r2SCAN on HSE06 geometries run on wurtzite GaN (P6_3mc), substitutional Os on the Ga site, charge +2, spin 1/2, about Cs symmetry, nucleus: Ga with 4 N at 1.92 to 2.01 Å, 3.19 Å from the atom with the most spin (remark: the isotropic part lacks core polarization; in a test radical the isotropic part was over 25% off the all-electron value) finished: isotropic ⁶⁹Ga hyperfine coupling a = -10.8 MHz, axial ⁶⁹Ga hyperfine coupling b (A∥ = a + 2b) = -0.41 MHz
rev-vdW-DF2 run on reaction Ru(Me-amd)2(CO)2* + H* → Ru(Me-amd)(CO)2* + HMe-amd* on Al/Ru-terminated RuAl(110), HMe-amd: N,N'-dimethylacetamidine, Me-amd: N,N'-dimethylacetamidinate (remark: this method missed its lab check; only an estimate, as no saddle converged) finished: activation barrier from the separately adsorbed reactants = 1.11 eV
r2SCAN+rVV10 run on polar Pca2₁ HfO2 containing Er on 6.25% of cation sites together with compensating O-site vacancies on 1.56% of O sites, (001) epitaxial film, +2% biaxial strain, alloy modeled by one Hf30Er2O63 SQS (remark: not checked against measurements; 4f levels left out) finished: theoretical band gap (counting any defect levels) = 3.81 eV
HSE06-D3(BJ)//r2SCAN+rVV10 run on clean Ge(001)-(2×1), reaction H2Se(g) → SeH* + H* (dissociative adsorption) at the two atoms of one dimer (bare Ge and bare Ge), A = 2.56 nm² per surface cell (remark: not checked against measurements) finished: adsorption energy before reaction (negative if bound) = -0.95 eV, reaction energy (from the separated reactants to the product) = -1.98 eV
PBEsol (partly with r2SCAN force constants) + T-matrix and Boltzmann transport run on zinc-blende GaAs (F-43m), substitutional Ta on the Ga site, N_defect = 1e20 cm^-3, charge state +2, free-carrier scattering omitted (remark: the same calculation in r2SCAN missed its lab check on dopants that give free carriers; the defect's scattering is probably a little low; from a small supercell, whose images affect the defect strongly) finished: mean phonon-defect scattering rate from the force-constant change alone (0.5 THz) = 0.10 ns⁻¹, mean phonon-defect scattering rate from the force-constant change alone (1 THz) = 2.5 ns⁻¹, mean phonon-defect scattering rate from the force-constant change alone (1.5 THz) = 28 ns⁻¹, mean phonon-defect scattering rate from the force-constant change alone (2 THz) = 62 ns⁻¹, mean phonon-defect scattering rate from the force-constant change alone (3 THz) = 48 ns⁻¹, mean phonon-defect scattering rate from the force-constant change alone (4 THz) = 61 ns⁻¹
LC-ωPBE-D3(BJ)/SMD//B3LYP-D4 run on Si–O bond cleavage in the silicon oxynitride cluster model Si(NH2)3-OSiH3 by H3PO4 together with H3O⁺ in aqueous solution, 3 extra explicit H2O, [preassociated etchant] = 1 M, associative mechanism (remark: this method missed its lab check) finished: Gibbs energy of the reactant complex relative to the separated reactants (25 °C) = -28.8 kJ/mol, Gibbs energy of the first transition state relative to the separated reactants (Si-O forms, 25 °C) = -10.4 kJ/mol, Gibbs energy of the first intermediate relative to the separated reactants (adduct, 25 °C) = -110.6 kJ/mol, Gibbs energy of the second transition state relative to the separated reactants (2 H transfers, 25 °C) = -86.8 kJ/mol, Gibbs energy of the second intermediate relative to the separated reactants (adduct, 25 °C) = -95.1 kJ/mol, Gibbs energy of the third transition state relative to the separated reactants (Si-O forms and H transfer, 25 °C) = -82.7 kJ/mol
r2SCAN+rVV10 run on isolated F adatom on single-layer MoTe2 (remark: may depend on the cell and k-mesh) finished: distance to the nearest Te atom (at the easiest hop's saddle) = 2.54 Å, height above the clean surface's outermost atom (at the easiest hop's saddle) = 1.55 Å, Bader charge (at the easiest hop's saddle) = -0.76 e, magnitude of its Hirshfeld spin moment (at the easiest hop's saddle) = 0.01 μB
LAK on r2SCAN geometries run on amorphous ternary oxide containing gallium and zinc in a mole ratio of 5 to 1, Ga atom (bonded to 4 O; 2.06 Å from the defect) at an O vacancy with two H 2.7 and 4.2 Å away (charge +2; as one H on metal and a hydroxyl; the missing O was bonded to 3 Ga; the metals nearest to the vacant site are Ga at 2.0 Å, Ga at 2.1 Å, Ga at 2.4 Å, Ga at 2.8 Å and Ga at 3.4 Å) (remark: such values missed their lab check; a learned potential made the glass) finished: quadrupole coupling C_Q of ⁷¹Ga = 18.3 MHz